Simulation summary

With r²SCAN+rVV10, we obtain for the reaction Si-Si + HCl → Si-Cl + H-Si of one molecule with one Si-Si bond in hydrogenated amorphous silicon carbide (a-SiC:H, 42 at.% H, Si40C44H60 cell) (at one 2.4 Å bond picked for a low transition state, with the attacked Si bonded to 3 C and 1 Si, and the leaving Si to 3 C and 1 Si at angles of 96°, 101° and 118° to the bond, with the molecule beside it, before it reacts) (remark: the glass is a bond-switching model) a r(Si_attacked···Si_leaving) of 2.40 Å, a separation between the Si under attack and the incoming molecule's Cl of 4.32 Å, a separation of the migrating hydrogen from the molecule-derived chlorine of 1.31 Å and a distance between the leaving-group silicon and the transferring hydrogen of 4.57 Å.
With r²SCAN+rVV10, we obtain for the reaction Si-Si + HF → Si-F + H-Si of one molecule with one Si-Si bond in amorphous SiOₓ with x = 1.75 (modelled as Si40O70) (at one 2.35 Å bond picked for a low product, with the attacked Si bonded to 3 O and 1 Si, and the leaving Si to 3 O and 1 Si at angles of 106°, 111° and 113° to the bond, with the molecule beside it, before it reacts) (remark: the glass is a bond-switching model) a r(Si_attacked···Si_leaving) of 2.35 Å, a separation between the Si under attack and the incoming molecule's F of 3.59 Å, a separation of the migrating hydrogen from the molecule-derived fluorine of 0.95 Å and a distance between the leaving-group silicon and the transferring hydrogen of 3.91 Å.
Calculations on the reaction Si-Si + NH3 → Si-NH2 + H-Si of one molecule with one Si-Si bond in a-Si:H with 10 at.% H (H12Si108 model) (at one 2.33 Å bond picked as typical, with the attacked Si bonded to 4 Si, and the leaving Si to 4 Si at angles of 98°, 99° and 102° to the bond, with the molecule beside it, before it reacts) with r²SCAN+rVV10 (remark: a learned potential made the glass) yield a r(Si_attacked···Si_leaving) of 2.32 Å, a separation between the Si under attack and the incoming molecule's N of 5.36 Å, a separation of the migrating hydrogen from the molecule-derived nitrogen of 1.02 Å and a distance between the leaving-group silicon and the transferring hydrogen of 4.38 Å.
Calculations on the reaction Si-Si + H2O → Si-OH + H-Si of one molecule with one Si-Si bond in amorphous silicon nitride with excess silicon and 13 at.% incorporated H (SiN:H, simulated as Si52N56H16) (at one 2.58 Å bond picked as typical, with the attacked Si bonded to 3 N and 1 Si, and the leaving Si to 3 N and 1 Si at angles of 100°, 117° and 123° to the bond, with the molecule beside it, before it reacts) with r²SCAN+rVV10 (remark: the glass is a bond-switching model) yield a r(Si_attacked···Si_leaving) of 2.54 Å, a separation between the Si under attack and the incoming molecule's O of 2.82 Å, a separation of the migrating hydrogen from the molecule-derived oxygen of 0.99 Å and a distance between the leaving-group silicon and the transferring hydrogen of 3.43 Å.
Calculations on the reaction Si-Si + HF → Si-F + H-Si of one molecule with one Si-Si bond in amorphous SiOₓ with x = 1.5 (modelled as Si44O66) (at one 2.42 Å bond picked for a low transition state, with the attacked Si bonded to 2 O and 2 Si, and the leaving Si to 2 O and 2 Si at angles of 101°, 105° and 125° to the bond, with the molecule beside it, before it reacts) with r²SCAN+rVV10 (remark: the glass is a bond-switching model) yield a r(Si_attacked···Si_leaving) of 2.42 Å, a separation between the Si under attack and the incoming molecule's F of 5.10 Å, a separation of the migrating hydrogen from the molecule-derived fluorine of 0.95 Å and a distance between the leaving-group silicon and the transferring hydrogen of 4.43 Å.